First-principles data

Q: What does DD-RSH-CAM give for the V_F defect in BaTaF7 (space group Pa-3) (24d site (0.1, 0.13, 0.77))?
A: The trap level Et − Ev (+/0) is 8.90 eV, the trap depth Ec − Et (+/0) is 2.81 eV, the trap level Et − Ev (0/-) is 11.40 eV and the trap depth Ec − Et (0/-) is 0.31 eV.

Q: What does r2SCAN meta-GGA give for the (H_i + H_i) complex in β-silicon nitride?
A: The metastable trap level Et − Ev (2+/+) is 2.57 eV and the metastable trap level Et − Ev (-/2-) is 3.74 eV.

Q: What does HSE06 hybrid DFT give for the (Al_Hf + La_Hf) complex in ferroelectric orthorhombic hafnium oxide?
A: The total magnetic moment in charge state -2 is 0 μ_B.

Task: estimate the r2SCAN with HSE06 band edges result for C on Ta's site in B-Ta2O5 (space group C2/c).
Answer: trap level Et − Ev (3+/2+) 1.17 eV and trap depth Ec − Et (3+/2+) 3.53 eV

Q: What does r2SCAN with HSE06 band edges give for the Fe_Ta defect in barium metatantalate (BaTa2O6) (space group P-31m)?
A: The trap level Et − Ev (+/0) is 0.61 eV, the trap depth Ec − Et (+/0) is 5.32 eV, the trap level Et − Ev (0/-) is 2.40 eV, the trap depth Ec − Et (0/-) is 3.53 eV, the trap level Et − Ev (-/2-) is 2.89 eV and the trap depth Ec − Et (-/2-) is 3.04 eV.

Q: What does r2SCAN meta-GGA give for the (10-1) surface of SrRhSi2 (space group P21/m) (ending in Sr over Rh)?
A: The E_surf is 1.09 J/m^2.

Q: What does r2SCAN with HSE06 band edges give for the P_C defect in Sc4C3 (space group I-43d) (at the chemical potential limit most favorable to the defect) (remark: further charges may be stable)?
A: The defect formation energy of the +1 charge state for EF at the valence band edge is 0.99 eV and the defect formation energy of the 0 charge state for EF at the valence band edge is 2.00 eV.

Task: estimate the r2SCAN with HSE06 band edges result for Si on Mg's site in forsterite (Mg2SiO4) (space group Pnma) (site 4c at 0.22 0.25 0.49) (remark: further charges may be stable).
Answer: FWHM at 300 K of the luminescence from hole capture by a centre of charge 0 0.91 eV

Task: estimate the r2SCAN meta-GGA result for a dilute O solute on C's site in Y2C3 (space group I-43d) (remark: with a chemical potential of -0.32 eV for the replaced atom).
Answer: solution energy relative to the elemental solute -3.11 eV

Task: estimate the HSE06 hybrid DFT result for a (101)-oriented surface of Ba3GeO5 (space group P4/ncc) (terminated by a half layer of O, with O, O, Ba2O, O, Ba2Ge2, O, Ba2O, O, O, 2 O and O beneath, from the bulk band edges).
Answer: CBM depth below vacuum 0.42 eV

Task: estimate the HSE06 hybrid DFT result for the (F_i + H_i) complex in IGZO (InGaZnO4) (space group P2/m) (ordered mixed crystal).
Answer: trap level Et − Ev (+/0) 0.56 eV and trap depth Ec − Et (+/0) 2.43 eV

Task: estimate the HSE06 hybrid DFT result for a (100)-oriented surface of In2Sn3S7 (space group P21/m) (S-terminated, with SnS beneath, from the bulk band edges).
Answer: CBM depth below vacuum 4.83 eV